DFT results

crystal, symmetry, system, theory, remark, result
LiBGeO4, I-4, "(100) facet, 6.8 Å thin film", PBE, -, electron affinity χ 3.76 eV
TiTaNbAl9, Fmm2, "Ga substituting for Al (next to 8 Al, 1 Nb, 1 Ta and 2 Ti), 1 in 27", PBE, -, lattice parameter a 5.442 Å; b-axis length 8.626 Å; unit-cell edge length c 16.32 Å; average distance from the dopant site to its 12 nearest neighbors 2.836 Å; relative change in mean atomic volume 0.029 %
MnBi2Se2Te2, R-3m, "sheet, 2 layers", PBE, -, magnetic moment per atom 0.71 μ_B/atom
Tl3AsSe2S, Cm, "(010) facet, 4.8 Å thin film", PBEsol, -, surface energy γ 0.25 J m-2
TaWS2Se2, P3m1, "neutral Se vacancy (next to 3 Ta), 24-atom cell, from the pure elements", r²SCAN+rVV10, -, E_form 2.42 eV
Zn2CdO3, P6_3mc, "V_Zn[0] (site 1 of 2), periodic cell with 48 atoms", PBE+rVV10L, "doubtful: the moment doesn't fit the electron count, so bands are partly filled on this k-mesh", net magnetic moment of the simulation cell (spin only) 1.722 Bohr magnetons; highest spin magnetic moment among all atomic sites 0.275 Bohr magnetons
AuSb2GaTe5, P3m1, "V_Ga[0], periodic cell with 36 atoms", r²SCAN+rVV10, -, D(E) averaged from about 0.4 eV below to about 0.4 eV above E_F 0.453 states/eV per atom
NiFeB2, P2_1/m, "(010) facet, 9.0 Å thin film", revPBE, doubtful, D(E) averaged from about 0.2 eV below to about 0.2 eV above E_F 0.439 states/eV per atom
PtPdS2, I4_122, -, MACE-MPA-0 (machine-learned potential), -, Voigt–Reuss–Hill shear modulus 25.52 GPa; modulus of elasticity (Hill average) 70.96 GPa; maximum phonon frequency at Γ (simulation cell) 387.0 cm-1; ΔE_mix vs. P42/mmc PtS and P42/mmc PdS -13.36 meV/atom; Voigt-Reuss-Hill Poisson ratio ν_VRH 0.390
RbKS3, Cmc21, "(100) surface, 14.7 Å film", HSE06@PBE, -, theoretical smallest direct gap 2.413 eV
Ga3In2Sb5, Cm, "Ge_In (site 2 of 2), 1 out of 6", r2SCAN, -, lattice parameter a 7.742 Å; b-axis length 4.467 Å; unit-cell edge length c 18.26 Å; average distance from the dopant site to its 4 nearest neighbors 2.697 Å; relative change in mean atomic volume -0.638 %
AlMg4Sb, R-3m, "(11-20) facet, 9.4 Å thin film", SevenNet-0 (machine-learned potential), -, surface energy γ 0.47 J m-2